compound; symmetry; method; bulk modulus [GPa]
Sr2PtSi2; C2/m; r²SCAN; 57
Ta2VCr3; R-3m; r²SCAN; 248
Zr4MnPd; P4/mcc; r²SCAN; 108
LaMgIrO6; P312; r²SCAN; 123
Hf2CSb; P63/mmc; r²SCAN; 153
MnNiZn2; I4/mmm; r²SCAN; 117
Hf2AsN; R3m; r²SCAN; 188
Ba2AgAuP2; P-6m2; r2SCAN+rVV10; 63
C12H12BBrCdN8; P4/n; r2SCAN+rVV10; 24
tavorite Fe(SO4)F; P-1; r2SCAN+U; 56
Mg4MnTe4S; I-4; r2SCAN+rVV10; 43
Hf2MoCo; P4/mmm; r²SCAN; 155